crystal & system & method & remark & result \\
\hline
electrically neutral 180° domain boundary in monolayer PbGeTe$_2$ (SnS type) whose upper half holds Ge and Te and lower half Pb and Te & started on a row with a lower metal, two walls per 6 cells & LDA & not checked against measurements; the wall may be at a saddle, and functionals differ widely & domain-wall energy per unit length (negative when stripes are favoured) 24.71 meV/Å; peak polar displacement between the walls normalised to that of the uniformly polarised layer 0.95 \\
an uncharged 180° domain wall in an SnS-type monolayer of Sn2STe (Sn and S above, Sn and Te below) & started on a row with a lower metal, two walls per 10 cells & r2SCAN+rVV10 & not checked against measurements; the wall may be at a saddle, and functionals differ widely & domain-wall energy per unit length (negative when stripes are favoured) 53.80 meV/Å; DW thickness via the steepest gradient between neighboring rows 4.4 Å; peak polar displacement between the walls normalised to that of the uniformly polarised layer 0.99 \\